Simulation summary

compound; case; theory; remark; result
initially clean TiN(100) with 8.4/nm² of its N exchanged for O; recoil ejection of TiO3 from the surface, kick along the outward normal to the group TiO3 as a whole with ligands that it shared with its neighbours, which has 2 Ti-N and 12 O-Ti bonds to the surface and whose Ti lies 0.36 Å below the highest atom, 0.71 nm² cell at 0 K; PBEsol on r2SCAN geometries; not checked against measurements; energy to remove a neutral TiO3 fragment to infinity without any relaxation 21.55 eV
pristine Si(100) in the p(2×2) buckled-dimer reconstruction after an uptake of 5.1 HCl nm⁻²; recoil ejection of H from the surface, kick along the outward normal to the H atom, which has 1 H-Si bond to the surface and lies 0.81 Å below the highest atom, 1.18 nm² cell at 0 K; HSE06 on r2SCAN geometries; the same calculation in r2SCAN missed its lab check on differences between elements' cohesive energies; ΔE for removal of neutral H to infinity (all atoms frozen) 3.59 eV